With PET-OMat-S (machine-learned potential), we obtain for trigonal AgGaSeTe [P3m1] (uniaxial strain ∥ [0001]: -1.6%) a ΔE vs. the undeformed cell of 0.984 meV/atom and a uniaxial tensile stress (negative in compression) of -0.796 GPa.
With PBEsol, we obtain for hexagonal LaH$_{2}$F [P6/mmm] (under uniaxial strain of -3% in the [11$\bar{2}$0] direction, other dimensions fixed) an average nearest-neighbor distance of 2.312 Å, a shortest F–neighbor distance in the first coordination shell of 2.307 Å and a longest F bond length in the first coordination shell of 2.307 Å.
With SCAN, we obtain for SnGe3 [P63mc] (+3% uniaxial strain along [0001], other dimensions held) a calculated band-gap energy of 0.00 eV.
With PET-OMat-S+D3(BJ) (machine-learned potential), we obtain for monoclinic ZnCdIn$_{4}$Se$_{8}$ [C2] a wavenumber of the lowest-lying optical phonon at the Brillouin zone centre (negative if imaginary) of 30.35 1/cm.
Calculations on rhombohedral KLiBi$_{2}$O$_{6}$ [R32] (at 12 GPa) with PBE0@PBE yield a calculated band-gap energy of 1.96 eV.
With PET-MAD-S 1.6 (machine-learned potential), we obtain for SrCa3Zn2As4 [Amm2] (remark: without LO-TO splitting) a top zone-centre optical mode of 335 1/cm.
With rev-vdW-DF2, we obtain for Ge2C3 [R3m] (-1.5% biaxial strain in the (0001) plane) an electronic DOS in a window of about ±0.2 eV centered on the Fermi energy of 0.121 states/eV per atom, a ΔE vs. the undeformed cell of 6.561 meV/atom and a mean biaxial stress (tension positive) of -6.166 GPa.
With TPSS, we obtain for trigonal GeSi$_{3}$C$_{3}$Sn [P3m1] an electronic DOS in a window of about ±0.2 eV centered on the Fermi energy of 0.168 states/eV per atom.